DFT results

| Formula | System | Functional | Remark | Result |
|---|---|---|---|---|
| α-cristobalite SiO2(101) slab with 4.9 single Si–OH groups per square nanometer of surface | reaction O-H* + BCl3 + NH3 → O-BCl2* + NH3·HCl (first ligand exchange), A_cell = 1.63 nm² | HSE06-D3(BJ)//r2SCAN+rVV10 | r2SCAN+rVV10 missed its lab check on barriers; a higher saddle may lie on the way; the saddle covers only a later part of the step; the saddle covers only part of the step | reverse barrier (from the adsorbed products) 0.00 eV |
| a Si dangling bond (backed by three O) near the interface of SiO2 on Si0.75Ge0.25(110) strained to Si | 4.3 Å into the amorphous SiO2 from interface 2, total charge 0, reaction: Si-H + HCl → Si-Cl + H2 | r2SCAN | one path at one site in one model; not checked against measurements | reverse barrier 2.51 eV |